Computed values

Ga2Ir2CoMnV2 (space group P-4m2, tetragonal); r²SCAN; ε′(633 nm) 10; imaginary part of the dielectric function at 633 nm 18
Sc2YSiC (space group P4/mmm, tetragonal); r²SCAN; ε′(633 nm) 7.4; imaginary part of the dielectric function at 633 nm 15
GaNi6Nb (space group P4/mmm, tetragonal); r²SCAN; ε′(633 nm) -12; imaginary part of the dielectric function at 633 nm 34
Sc4GeSe2S (space group P2/m, monoclinic); r²SCAN; ε′(633 nm) 5.1; imaginary part of the dielectric function at 633 nm 8.4
Sn5Ni2Mg4 (space group P2/m, monoclinic); r²SCAN; ε′(633 nm) -15; imaginary part of the dielectric function at 633 nm 23
La8P3Se5 (space group R-3m, rhombohedral); r2SCAN+rVV10; ε′(633 nm) 2.6; imaginary part of the dielectric function at 633 nm 1.3
RhGe4 (space group P3121, trigonal); r²SCAN; ε′(633 nm) 14; imaginary part of the dielectric function at 633 nm 37
1T-MoS2; r2SCAN+rVV10; ε′(633 nm) -0.49; imaginary part of the dielectric function at 633 nm 7.2
AuPt3Ba2Si4 (space group P-4m2, tetragonal); r²SCAN; ε′(633 nm) -5.9; imaginary part of the dielectric function at 633 nm 14
W4Cr (space group I4/m); r²SCAN; ε′(633 nm) 2.1; imaginary part of the dielectric function at 633 nm 30
Ni4AgSe8 (space group F-43m, cubic); r²SCAN; ε′(633 nm) -1.6; imaginary part of the dielectric function at 633 nm 14
TiSc3C2Se2 (space group P3m1, trigonal); r²SCAN; ε′(633 nm) 13; imaginary part of the dielectric function at 633 nm 12